Calculated properties

Mn2CrVSe6 (space group R3, rhombohedral), at 600 K by r²SCAN -> median free path (heat carriers) 18 nm, median speed (heat carriers) 2.3 km/s, median lifetime (heat carriers) 7.5 ps
Te2SO7 (space group Pmn21), holes by HSE06 + SOC -> Seebeck coefficient at 900 K (doping 1e+18 per cm³) 729 μV/K, Seebeck coefficient at 900 K (doping 1e+19 per cm³) 531 μV/K, Seebeck coefficient at 900 K (doping 1e+20 per cm³) 333 μV/K, Seebeck coefficient at 900 K (doping 1e+21 per cm³) 139 μV/K
Gd2Cl3 (space group C2/m) by r²SCAN+rVV10 -> mean on site force constant (Gd) 120 N/m, mean on site force constant (Cl) 72 N/m
V2CP MAX phase by r²SCAN -> phonon energy below which half of the resistivity at 77 K lies 28 meV
ZnBeS2 (space group Pmn21, orthorhombic), conduction electrons by r²SCAN + SOC -> Seebeck coefficient at 900 K (doping 1e+18 per cm³) -589 μV/K, Seebeck coefficient at 900 K (doping 1e+19 per cm³) -394 μV/K, Seebeck coefficient at 900 K (doping 1e+20 per cm³) -216 μV/K, Seebeck coefficient at 900 K (doping 1e+21 per cm³) -85 μV/K
ordered Cd0.25Zn0.75Se (space group Amm2, orthorhombic) by r²SCAN + SOC -> undoped conductivity over relaxation time (a, 900 K) 0.00076 ×10¹⁸ per Ω m s, undoped conductivity over relaxation time (b, 900 K) 0.00070 ×10¹⁸ per Ω m s, undoped conductivity over relaxation time (c, 900 K) 0.00071 ×10¹⁸ per Ω m s
yttrium hafnate pyrochlore by r²SCAN -> strongest Raman line 311 cm-1, strongest Raman line percent of area 58, strongest Raman line efficiency 170 ×10⁻⁹ per cm per sr, total Raman efficiency 290 ×10⁻⁹ per cm per sr, mean electronic permittivity 4.20
Cu2CdGeTe2Se2 (space group C2, monoclinic) by r²SCAN+rVV10 -> vibrational free energy (50 K) 24 meV/atom, vibrational free energy (100 K) 17 meV/atom, vibrational free energy (200 K) -8 meV/atom, vibrational free energy (298 K) -44 meV/atom, vibrational free energy (600 K) -200 meV/atom, vibrational free energy (1000 K) -467 meV/atom
AgHgF4 (space group I4/mcm, tetragonal), at 300 K by r²SCAN -> lattice thermal conductivity within one 100 nm grain (a) 1.6 W/(m K), lattice thermal conductivity within one 100 nm grain (b) 1.6 W/(m K), lattice thermal conductivity within one 100 nm grain (c) 1.9 W/(m K)
SrNi3(CO3)4 (space group R32) by r²SCAN+U -> highest phonon frequency 1608 cm-1, highest longitudinal phonon frequency at gamma 1608 cm-1, mean phonon frequency 560 cm-1, Debye temperature of the mean phonon frequency 1075 K, widest phonon gap 288 cm-1, zero point energy 104.2 meV/atom
GeOSe (space group P21/c), electrons by HSE06 + SOC -> Seebeck coefficient at 900 K (doping 1e+18 per cm³) -568 μV/K, Seebeck coefficient at 900 K (doping 1e+19 per cm³) -372 μV/K, Seebeck coefficient at 900 K (doping 1e+20 per cm³) -190 μV/K, Seebeck coefficient at 900 K (doping 1e+21 per cm³) -66 μV/K
MgIn2(BO3)2 (space group P-1, triclinic), at 600 K by r²SCAN -> median free path (heat carriers) 7.5 nm, median speed (heat carriers) 2.4 km/s, median lifetime (heat carriers) 2.9 ps
LaCdSbO (space group P4/nmm, tetragonal), at 300 K by r²SCAN -> cubic forces at classical thermal displacements percent of harmonic 19, four phonon percent of heat carrying phonons scattering 9, tunnelling percent of conductivity 5
ZrSnO4 (space group I-4m2, tetragonal) by r²SCAN -> mean phonon frequency (Zr) 243 cm-1, mean phonon frequency (Sn) 214 cm-1, mean phonon frequency (O) 441 cm-1
calcite-type nickelous carbonate by r²SCAN+U and HSE06 -> electronic permittivity 3.36, ionic permittivity 3.10, refractive index 1.83, birefringence 0.232, reflectance below the gap 0.087, electronic polarisability 4.74 Å³ per formula unit; vs observed: refractive index 1.721 (calcite type, at 589 nm, along c)
MgGa2Te3Se (space group P1, triclinic) by r²SCAN -> powder d 51.8 pm/V, largest d with pump and harmonic polarised alike 81.2 pm/V, Miller ratio 0.204 pm/V